{"formula": "Ru-Al compound RuAl", "sg": "Pm-3m, no. 221", "case": "unsupported (110) film with a thickness of 0.63 nm, made, 3 layers of atoms, upper face decorated with ordered nitrogen adatoms at an areal density of 7.9 nm⁻²", "xc": "DFT (r2SCAN)", "remark": "this method missed its lab check on elements' work functions", "work function Φ averaged over both faces [eV]": 5.27}
{"formula": "Mn on Zr's site in free-standing monolayer 1T-ZrSe2", "xc": "hybrid DFT (HSE06)", "stable defect charge q (EF = midgap) [e]": -1, "stable charge state, max. [e]": 0.00, "minimum stable defect charge q_min [e]": -2}
{"formula": "reduced-density amorphous InGaZnO4 (ρ = 5.53 g cm⁻³)", "case": "O atom (of those within 4 Å) whose 1s level changes most at an O vacancy (charge +2)", "xc": "LAK with a full core hole on r2SCAN geometries", "remark": "such values missed their lab check; a learned potential made the glass; some sites include a lasting rearrangement of the glass", "O K-edge XAS onset energy averaged over 16 sites (at a cross section of 0.25 Mb, broadened by 1 eV, aligned to the experimental ZnO peak) [eV]": 531.64, "O K-edge onset (σ = 0.25 Mb, 1 eV broadening, calibrated to expt. ZnO peak, min. of 16 sites) [eV]": 530.29, "16-site maximum of the O K-shell photoabsorption threshold Eth (0.25 Mb crossing, 1 eV smearing, calibrated to the experimental ZnO peak position) [eV]": 532.99, "O K-edge NEXAFS onset scatter (1σ, N = 16 sites) [eV]": 0.75, "O K-edge XAS centroid (528–548 eV, 1 eV broadening, calibrated to the measured ZnO peak, averaged over 16 sites) [eV]": 538.34, "lowest O K-edge XAS centroid among 16 sites (528–548 eV window, 1 eV broadening, aligned to the experimental peak of ZnO) [eV]": 537.92}
{"formula": "NaCl-type MgO", "case": "(001)-oriented film under -2% biaxial strain, space group I4/mmm, pseudocubic setting with a ≤ b", "xc": "DFT (PBEsol)", "remark": "the same calculation in PBEsol on the r2SCAN+rVV10 structure missed its lab check", "optical dielectric constant ε_opt (E ∥ a)": 3.11, "optical dielectric constant along the b axis": 3.11, "c-axis electronic dielectric constant": 3.20}
{"formula": "F on O's site in amorphous In-Ga-Zn oxide (In:Ga:Zn = 1:4:1)", "case": "at an O site originally bonded to Ga at 1.81 Å, Ga at 1.93 Å, Ga at 1.94 Å, Fermi level at the conduction band minimum, against ½F2 and ½O2", "xc": "hybrid DFT (HSE06)", "remark": "a learned potential made the glass; not checked against measurements; one site in one model", "defect formation energy, q = +1 [eV]": -0.24}
{"formula": "gaseous TaF2⁺", "case": "cation of: tantalum difluoride", "xc": "ωB97M-V//ωB97X-D3(BJ)", "spin multiplicity of the ground state": 3}
{"formula": "the gas-phase reaction Nb(vinyl)Cl4 → NbCl4 + vinyl", "xc": "a collision-limit estimate on ωB97M-V//PBE0-D3(BJ)", "remark": "not checked against measurements", "upper-bound log10 k(p→∞) at 200 °C, with k in s⁻¹": -1.6, "upper-bound log10 k(p→∞) at 300 °C, with k in s⁻¹": 1.9, "upper-bound log10 k(p→∞) at 400 °C, with k in s⁻¹": 4.4}
{"formula": "180° wall between polar domains on the (11-20) plane of wurtzite InN", "case": "a-plane (armchair) inversion domain boundary, +4% basal-plane biaxial strain", "xc": "r2SCAN+rVV10", "remark": "this method missed its lab check; one structure has almost no gap", "interfacial expansion normal to the DW [pm]": 6}
{"formula": "amorphous In-Zn-O with In:Zn = 1:3", "case": "O atom (bonded to 2 In and 1 Zn; 2.68 Å from the defect) at interstitial H (charge +1; as a hydroxyl; nearest metals Zn at 2.4 Å, Zn at 2.5 Å, Zn at 2.6 Å, In at 2.7 Å and Zn at 2.8 Å)", "xc": "LAK on r2SCAN geometries", "remark": "such values missed their lab check; a learned potential made the glass; includes a lasting rearrangement of the glass", "oxygen-17 quadrupolar coupling C_Q [MHz]": -3.63}
{"formula": "V_O defect in the interface region of a-Hf0.5Zr0.5O2 on a-SiO2", "case": "0.3 Å into the amorphous Hf0.5Zr0.5O2 from interface 1, total charge +1, reaction: H in the O vacancy → the vacancy + H on a nearby anion", "xc": "HISS", "remark": "one path at one site in one model; an end point may not be fully relaxed; the products have a lower arrangement; not checked against measurements", "activation energy of the reverse reaction [eV]": 0.13, "reaction energy ΔEr (EFS − EIS) [eV]": 2.20}
{"formula": "transition state of the gas-phase protolysis MoH2Cp2 + HCl → MoH2CpCl + CpH", "case": "via the spin-singlet route", "xc": "ωB97X-D3(BJ)", "imaginary frequency ν‡ (absolute value) [cm⁻¹]": 274, "Hirshfeld charge of the first reactant fragment [e]": 0.52}
{"formula": "amorphous 3:2:1 indium-gallium-zinc oxide", "case": "O atom (of a hydroxyl; neighbours Ga at 1.88 Å (which has 5 O), In at 2.42 Å (5 O); H at 0.972 Å; 0.97 Å from the defect) at interstitial H (charge -1; as a hydroxyl; nearest metals Ga at 2.4 Å, In at 2.8 Å, In at 2.9 Å, In at 3.1 Å and Ga at 3.1 Å)", "xc": "DFT (r2SCAN)", "remark": "such values missed their lab check; a learned potential made the glass; metals trap two of the electrons, and in HSE06 such forms are almost never as stable as charge +1; includes a lasting rearrangement of the glass", "oxygen-17 quadrupolar coupling C_Q [MHz]": -6.38, "quadrupolar asymmetry parameter ηQ": 0.80}
{"formula": "the gas-phase dissociation ReO3(OH)⁺ → ReO3⁺ + OH", "xc": "ωB97M-V//ωB97X-D3(BJ)", "remark": "not checked against measurements", "dissociation energy D_0 [eV]": 3.65}
{"formula": "thermal ALD of NiSi2 on Si-terminated NiSi2(111) from NiCp(NO), then Si3H8", "case": "doses: 10 Pa for 2 s then 100 Pa for 10 s, with 5 s purges", "xc": "a mean-field microkinetic model on r2SCAN+rVV10//rev-vdW-DF2 (worse than guessing on published processes)", "remark": "this model missed its lab check; growth from the precursor alone may be false; the model has no sink for the precursor's carbon, so any that stays limits growth; saturation is unsure, as dense layers rebuild the surface; no growth of NiSi2, with solid SiO2 favoured; that may be false, as this functional puts deposition too far uphill", "net growth per cycle (GPC) of Ni at 200 °C [atoms/nm²]": 0.00, "net growth per cycle (GPC) of Si at 200 °C [atoms/nm²]": 0.00, "net growth per cycle (GPC) of Ni at 300 °C [atoms/nm²]": 0.00, "net growth per cycle (GPC) of Si at 300 °C [atoms/nm²]": 0.00, "net growth per cycle (GPC) of Ni at 400 °C [atoms/nm²]": 0.011, "net growth per cycle (GPC) of Si at 400 °C [atoms/nm²]": 0.022}
{"formula": "bixbyite In2O3", "case": "Mo substitutional on In complexed with interstitial O (Mo_In–O_i), defect charge +3, C1 point symmetry", "xc": "DFT (r2SCAN)", "remark": "the defect has a further local mode, which wasn't calculated", "O-O bond distance at the defect site [angstrom]": 1.447, "total spin magnetic moment [Bohr magnetons]": 0}
{"formula": "gas-phase dissociative ionization e⁻ + Hdmap → (CH3)2NCH2C(CH3)OH + H⁺ + 2 e⁻", "case": "parent molecule: 1-dimethylamino-2-propanol", "xc": "B2GP-PLYP-D3(BJ)//ωB97X-D3(BJ)", "remark": "this method's mean absolute error is over its lab check's limit", "minimum energy thermochemically required for the reaction at 0 K [eV]": 17.38}